Computed values

Within r²SCAN, bismuth diffusion by exchange with a vacancy in AlSc (space group Pm-3m, no. 221) (from substitutional Bi on the Sc sublattice plus an Sc vacancy, the most stable pair having Bi on an Al site) is found to have a Bader charge of Bi (in the lowest state) of -1.42 e, a magnetic moment of Bi (in the lowest state) of 0 μB, a relaxation volume (in the lowest state) of -5.4 Å³, a shortest Bi-Sc distance (in the lowest state) of 2.93 Å and a shortest Bi-Al distance (in the lowest state) of 3.05 Å.

Bi migration by the vacancy mechanism in WC (space group P-6m2) (on C's site, paired with a vacancy of C) was studied in r²SCAN, where its Bader charge of Bi (in the lowest state) equals -0.29 e, its magnetic moment of Bi (in the lowest state) equals 0 μB, its relaxation volume (in the lowest state) equals 22.0 Å³, its shortest Bi-W distance (in the lowest state) equals 2.45 Å and its shortest Bi-C distance (in the lowest state) equals 2.97 Å.

Bismuth incorporated on the tantalum sublattice in Ta4N3 (space group I4/mmm, no. 139) (NaCl-type lattice with ordered vacancies, most favourable of the nonequivalent sites) was studied in r²SCAN, where its Bader charge of Bi equals 0.24 e, its magnetic moment of Bi equals 0 μB, its relaxation volume equals 11.9 Å³, its shortest Bi-N distance equals 2.53 Å and its shortest Bi-Ta distance equals 2.74 Å.

Within r²SCAN, bismuth incorporated on the nickel sublattice in Ni3Si (space group Pm-3m, no. 221) is found to have a Bader charge of Bi of 0.27 e, a magnetic moment of Bi of 0 μB, a relaxation volume of 16.4 Å³, a shortest Bi-Ni distance of 2.53 Å and a shortest Bi-Si distance of 2.76 Å.

Within r²SCAN, Bi on Nb's site in amorphous NbN (mean over sites) (remark: a learned potential made the glass) is found to have a Bader charge of Bi of 0.56 e, a Bader volume of Bi of 20.2 Å³, a magnetic moment of Bi of 0 μB and a distance from Bi to its nearest atom of 2.31 Å.